DFT results

[r²SCAN+rVV10] InAsS(100) surface (P2_1/m), top layer S, then In: mean in-plane tensile surface stress = 0.7 N/m